DFT results

Compound & Symmetry & System & Method & Remark & Result \\
\hline
In-Ga-Zn oxide (amorphous, 1:1:2 metal atomic ratio) & - & In atom (neighbours O at 2.02, 2.03, 2.09 and 2.13 Å; nearest metal Zn at 3.19 Å; 5.48 Å from the defect) at an O vacancy holding one H (charge 0; as H on metal; the missing O was bonded to 1 Ga and 3 Zn; nearest metals Zn at 1.8 Å, Ga at 1.8 Å, Zn at 2.9 Å, Zn at 3.4 Å and Zn at 3.4 Å) & HSE06 on r2SCAN geometries & not checked against measurements; a learned potential made the glass; this method's Ga and In couplings were 30 to 70% too small in two measured radicals; the isotropic part lacks core polarization; this form is never the stable one in HSE06 & isotropic ¹¹⁵In hyperfine coupling 39.3 MHz; principal ¹¹⁵In hyperfine value (smallest in size) 37.5 MHz; principal ¹¹⁵In hyperfine value (middle in size) 37.7 MHz; principal ¹¹⁵In hyperfine value (largest in size) 42.6 MHz \\
the gas-phase dissociation Ge(OH)(OtBu)⁻ → Ge(OtBu) + OH⁻ & - & - & ωB97M-V//ωB97X-D3(BJ) & not checked against measurements & dissociation energy at 0 K 2.92 eV \\
the reaction CH3NC(CH3)NCH2O* + O* → CH3NC(CH3)NCHO* + OH* on Cu(111) & - & - & harmonic transition-state theory on rev-vdW-DF2 & this method missed its lab check on barriers & log10 of the forward rate constant in s⁻¹ (200 °C, per site at unit coverages) 5.6; log10 of the forward rate constant in s⁻¹ (300 °C, per site at unit coverages) 6.9; log10 of the forward rate constant in s⁻¹ (400 °C, per site at unit coverages) 7.8; log10 of the backward rate constant in s⁻¹ (300 °C, per site at unit coverages) -1.9 \\
H-covered 4H-SiC(000$\bar{1}$) with bilayer steps, apart from the reacting sites & - & reaction PH3(g) → PH2* + H* (dissociative adsorption) at two neighbouring atoms of a step's edge (bare Si and bare Si), slab model with a 2.62 nm² lateral cell & r2SCAN+rVV10 & not checked against measurements; a structure isn't fully relaxed; its electronic state is in doubt & adsorption energy before reaction (negative if bound) -0.60 eV; reaction energy (from the separated reactants to the product) -3.09 eV \\
CH$_3$F adsorbed on the W (110) facet & - & - & rev-vdW-DF2 & this method missed its lab check on binding energies & harmonic free energy of adsorption at 10 Pa (200 °C) 0.72 eV; harmonic free energy of adsorption at 10 Pa (300 °C) 0.93 eV; harmonic free energy of adsorption at 10 Pa (400 °C) 1.13 eV \\
indium zinc oxide (amorphous, 5 In per 1 Zn) & - & O atom (bonded to 4 In; 3.64 Å from the defect) at interstitial H (charge -1; as a hydroxyl; nearest metals In at 2.4 Å, In at 2.6 Å, In at 2.6 Å, In at 2.9 Å and In at 3.0 Å) & r²SCAN & not checked against measurements; a learned potential made the glass; it may ionize in a larger cell; metals trap two of the electrons, and in HSE06 such forms are almost never as stable as charge +1; includes a lasting rearrangement of the glass; without the cell's charged background, about 0.2 eV higher per unit of positive charge; with the core hole its sign may differ & initial-state O 1s binding-energy shift (relative to its element's mean in the defect-free film) -0.39 eV; initial-state O 1s binding-energy shift (relative to the same atom without the defect) -0.45 eV \\
single gas-phase pair of neutral O and Pb atoms & - & lowest potential curve found, separated-atom asymptote set to zero & scalar-relativistic PBE0 & not checked against measurements; lacks spin-orbit coupling, which matters here & interaction energy (0.9 Å apart) 126.0 eV; interaction energy (1 Å apart) 78.86 eV; interaction energy (1.1 Å apart) 48.23 eV; interaction energy (1.2 Å apart) 27.59 eV; interaction energy (1.3 Å apart) 14.33 eV; interaction energy (1.4 Å apart) 5.972 eV \\
TaC & Fm-3m & N migration by the interstitial mechanism, under 1 bar each of NH3 and H2, as if the solution stayed dilute and no compound formed & r2SCAN+rVV10 + harmonic transition-state theory on rescaled r2SCAN geometries and vibrations & not checked against measurements & log10 of the permeability in atoms/(m s) (100 °C) -51.3; log10 of the permeability in atoms/(m s) (400 °C) -17.8; log10 of the permeability in atoms/(m s) (800 °C) -2.1 \\
GaHf$_2$ & I4/mcm & r2SCAN-relaxed structure & r2SCAN + Boltzmann transport with a constant mean free path & this method missed its lab check & apparent carrier density from the size of the mean Hall coefficient at 295 K 2.91 ×10²² cm⁻³; Hall mobility at 295 K per nm of mean free path 1.81 cm²/(V s) \\
In-Ga-Zn oxide (amorphous, 2:1:2 metal atomic ratio) & - & Zn atom (neighbours O at 1.94, 2.06 and 2.12 Å; H at 1.54 Å; nearest metal Zn at 2.95 Å; 1.54 Å from the defect) at interstitial H (charge -1; as H on metal; nearest metals Zn at 1.5 Å, Zn at 1.9 Å, Zn at 2.3 Å, In at 2.7 Å and Zn at 3.3 Å) & r²SCAN & such values missed their lab check; a learned potential made the glass; usually not the lowest form at this charge; includes a lasting rearrangement of the glass & quadrupole coupling C_Q of ⁶⁷Zn -37.5 MHz; field-gradient asymmetry η 0.55 \\
m-phase ZrO$_2$ (P21/c) containing lanthanum at 12.5% and niobium at 12.5% of all cations & - & zero stress, one Zr$_{24}$La$_4$Nb$_4$O$_{64}$ special quasirandom structure (SQS) & r2SCAN+rVV10 & not checked against measurements & Hill bulk modulus 125 GPa; Hill shear modulus 78 GPa \\
ZnS & P6$_3$mc & 1/3[$\bar{1}$2$\bar{1}$0](10$\bar{1}$0) slip, d = 2.20 Å between the atomic planes on either side of the cut & LDA on r2SCAN geometries & not checked against measurements & unstable stacking fault energy (relaxed only along the normal) 980 mJ/m² \\
HfO2 & Pca21 & vacancy of O, in its lowest form at each charge & r²SCAN & not checked against measurements & relaxation volume (charge 0) -2.1 Å³; slope of the formation energy with tensile biaxial strain in the (001) plane (charge 0) 11 meV/%; slope of the formation energy with tensile strain under uniaxial stress along [100] (charge 0) 7 meV/% \\
a-InGaZnO$_4$ & - & Zn atom (neighbours O at 1.94, 2.04 and 2.10 Å; H at 1.66 Å; nearest metal Ga at 3.00 Å; 1.59 Å from the defect) at an O vacancy holding one H (charge -1; as H on metal; the missing O was bonded to 2 In and 2 Zn; nearest metals Zn at 1.6 Å, Zn at 2.2 Å, In at 2.3 Å, In at 2.6 Å and Zn at 3.1 Å) & r2SCAN ΔSCF & not checked against measurements; a learned potential made the glass; it may ionize in a larger cell; metals trap two of the electrons, and in HSE06 such forms are almost never as stable as charge +1; includes a lasting rearrangement of the glass; without the cell's charged background, about 0.2 eV higher per unit of positive charge & core-level Zn 2p binding-energy shift (relative to its element's mean in the defect-free film) 0.53 eV \\
Ti & P6$_3$/mmc & diffusion of interstitial manganese & r²SCAN & this method missed its lab check & energy of the highest saddle above the substitutional guest 1.82 eV \\
the gas-phase dissociative electron attachment e⁻ + Ir(PF3) → Ir + PF3⁻ & - & - & CCSD(T)//ωB97X-D3(BJ) & not checked against measurements; includes a large, rough spin-orbit shift & thermochemical threshold energy at 0 K 3.11 eV \\
GaN (10$\bar{1}$0) surface, otherwise clean & - & reaction OH* → O* + H* (decomposition of an adsorbed fragment; the group's H moves to a surface N atom that is three or more bonds from its site, and its O atom bonds to a surface Ga atom that is two bonds from its site) at two bonded surface atoms (Ga-OH and N-H), slab model with a 1.32 nm² lateral cell & ωB97M-V//r2SCAN+rVV10 & not checked against measurements & reaction energy 0.88 eV; reaction energy (to the product, at the best site found) 0.41 eV \\
In-Ga-Zn oxide (amorphous, 4:1:1 metal atomic ratio) & - & O atom (bonded to 3 In and 1 Zn; 3.32 Å from the defect) at an O vacancy (charge +2; the missing O was bonded to 3 In and 1 Ga; nearest metals In at 2.2 Å, In at 2.3 Å, In at 2.4 Å, Ga at 2.4 Å and In at 3.1 Å) & HSE06 on r2SCAN geometries & such values missed their lab check; a learned potential made the glass & quadrupole coupling C_Q of ¹⁷O 3.04 MHz \\
acetylacetonate ligand transfer to the Al/Ir-terminated IrAl(110) surface (Al(C$_2$H$_5$)$_2$(acac)* → Al(C$_2$H$_5$)$_2$* + acac*) & - & acac: acetylacetonate & RPBE//rev-vdW-DF2 & a bond is so stretched that an adsorbate may be little more than its pieces; the barrier may be far too high, as the path may not begin at the reactant's lowest pose; the reactant is unbound in this method, so this means little & activation barrier from the adsorbed reactant 0.41 eV \\
amorphous In-Ga-Zn oxide (In:Ga:Zn = 5:1:6) & - & O atom (bonded to 2 In and 1 Zn; 2.69 Å from the defect) at an O vacancy holding one H (charge -1; as H on metal; the missing O was bonded to 1 In, 1 Ga and 1 Zn; nearest metals Ga at 1.8 Å, Zn at 2.1 Å, In at 2.7 Å, In at 3.0 Å and Zn at 3.0 Å) & LAK on r2SCAN geometries & such values missed their lab check; a learned potential made the glass; it may ionize in a larger cell; metals trap two of the electrons, and in HSE06 such forms are almost never as stable as charge +1; includes a lasting rearrangement of the glass & quadrupole coupling C_Q of ¹⁷O 4.88 MHz \\
anatase TiO$_2$ & - & hydrogen–hydrogen complex (H$_{\mathrm{i}}$–H$_{\mathrm{i}}$), charge +2, C2h symmetry, atom: the other of the defect's two H, with 1 O as neighbours & r²SCAN & - & distance H···O (to the nearest acceptor that the O-H faces) 2.14 Å; distance O···O (to the nearest acceptor that the O-H faces) 2.61 Å; angle O-H···O (to the nearest acceptor that the O-H faces) 108 degrees \\
2×1-reconstructed Si(001) with unrebonded SB steps, otherwise H-terminated & - & reaction SnH4(g) → SnH3* + H* (dissociative adsorption) at two neighbouring atoms of a step's edge (bare Si and bare Si), slab model with a 4.73 nm² lateral cell & r2SCAN+rVV10 & its electronic state is in doubt & Sn-Si distance at the transition state (a bond that the reaction forms) 3.81 Å; H-Si distance at the transition state (a bond that the reaction forms) 2.14 Å; Sn-H distance at the transition state (a bond that the reaction breaks) 1.78 Å; lower bound on the transition state's imaginary frequency 54 cm-1 \\
lone zinc atom on a free-standing one-layer h-BN membrane with a 21.8° pentagon/heptagon tilt grain boundary of the B-B bonded type & - & - & rev-vdW-DF2 on r2SCAN+rVV10 geometries & the same calculation in r2SCAN+rVV10 missed its lab check & binding energy (at its deepest site, against the free atom, positive if bound) 0.15 eV; energy relative to the free atom (at the transition state for passing through) 4.95 eV; energy relative to an adatom on the pristine sheet (at its deepest site) -0.03 eV; energy relative to an adatom on the pristine sheet (at the transition state for passing through) 5.07 eV \\
reaction Al(N(CH3)2)3* + Ti(N(CH3)2)2Cl2* → Al(N(CH3)2)3Cl* + Ti(N(CH3)2)2Cl* on Al-terminated γ-TiAl(110) & - & - & optB88-vdW//rev-vdW-DF2 & the same calculation in rev-vdW-DF2 missed its lab check & activation barrier from the separately adsorbed reactants 1.48 eV \\